DFT results

Within r2SCAN+rVV10, cubic spinel CuIn₅S₈ is found to have a K_0 of 80 GPa.